Calculated properties

Calculations on Hf-doped InGaZnO₄ (R3m, 25% of In sites substituted, 3.1×10²¹ cm⁻³) (gallium and zinc occupying different crystal layers, neutral dopant superlattice, r2SCAN cell parameters of the undoped host, SOC excluded) with LAK on r2SCAN geometries (remark: not checked against measurements) yield a mean height above the valence-band top of the Hf d level resonant with the conduction band of 5.43 eV, a lowest energy of the hafnium d level in the conduction band, referenced to the top of the valence band of 4.44 eV, a top of the Hf-derived d level resonant in the conduction band, referenced to Ev of 6.49 eV, a proportion of states occupied in the conduction-band Hf d level of 0.0 % and a weight on the Hf site of the Hf d level in the CB of 51 %.

Calculations on SnO₂ (P42/mnm) doped on the Sn site at an atomic ratio Hf/(Hf + Sn) = 3.12% (8.6×10²⁰ cm⁻³) (periodically doped with neutral impurities, r2SCAN cell parameters from before doping, excluding SOC) with LAK on r2SCAN geometries (remark: not checked against measurements) yield a mean height above the valence-band top of the Hf d level resonant with the conduction band of 5.19 eV, a lowest energy of the hafnium d level in the conduction band, referenced to the top of the valence band of 5.01 eV, a top of the Hf-derived d level resonant in the conduction band, referenced to Ev of 5.49 eV, a proportion of states occupied in the conduction-band Hf d level of 0.0 % and a weight on the Hf site of the Hf d level in the CB of 37 %.